DFT results

## a free-standing (001) film of 6 cation layers cut from polar orthorhombic (Pca21) Hf0.5Zr0.5O2, polar axis c, Hf and Zr in alternate planes, 1×2 cell, with 2 × (OH⁻ added on the positive face and H⁺ added on the negative face), doped with 2 Y for Hf and 1 O vacancy per 53 Å² cell, dopants in the outermost cation layer at the polarization's positive face
r2SCAN on r2SCAN+rVV10 geometries results
remark: not checked against measurements; includes a lasting rearrangement of the host
solution energy (taking up bixbyite Y2O3 and giving off monoclinic HfO2): -0.276 eV per Y